DFT results

formula	functional	energy from the start [eV]
HfO₂ in the polar orthorhombic phase after addition of 2 Si and removal of 2 Hf and 1 O (q = +2, structure 415781)	PBEsol	-0.16
Si: the Si(001) surface with 2 Cl and 1 O added, structure ccdd25	r²SCAN	-1.51